DFT results

r2SCAN gives tetragonal MnFe4Pd2Ni [P4/mmm, tetragonal] (under uniaxial strain of +1.2% in the [100] direction) a magnetic moment of 2.13 μ_B/atom.

HISS gives Ti2TaNbCu2Al10 [I4/mmm] a calculated energy band gap of 0.00 eV.

PET-OMat-S+D3(BJ) (machine-learned potential) gives rhombohedral Rb3K2LiAs2 [R-3m, rhombohedral] an E_form of -0.39 eV/atom.

r2SCAN gives tetragonal V2CrCu [P4/mmm, tetragonal] a volume of 12.3 Å³/atom.

BEEF-vdW predicts that tetragonal Fe6IrPdAl8 [I4/mmm, tetragonal] has a near-Fermi-level density of states (DOS, window half-width ≈ 0.4 eV) of 0.828 states/eV per atom, a spin polarisation in the vicinity of the Fermi level of -50.39 % and a highest spin magnetic moment among all atomic sites of 0.852 Bohr magnetons.

RPA@r²SCAN predicts that Na2ZrSeO6 [R-3] (remark: doubtful: it includes the strain energy of another functional's geometry) has an E_form of -2.00 eV/atom.

r²SCAN+D3(BJ) gives C3H5N9 [P-1] (-1.5% biaxial strain in the (001) plane) a calculated direct gap Eg,dir of 3.660 eV.

PBEsol gives tetragonal ScPt3Ge [P4mm, tetragonal] a bulk modulus K of 144 GPa.